Simulation summary

| Crystal | Symmetry | Case | Method | Seebeck coefficient at 900 K (doping 1e+18 per cm³) [μV/K] | Seebeck coefficient at 900 K (doping 1e+19 per cm³) [μV/K] | Seebeck coefficient at 900 K (doping 1e+20 per cm³) [μV/K] | Seebeck coefficient at 900 K (doping 1e+21 per cm³) [μV/K] |
|---|---|---|---|---|---|---|---|
| Rb₂P₂S₆ | Immm | hole carriers | r2SCAN + SOC | 735 | 536 | 339 | 149 |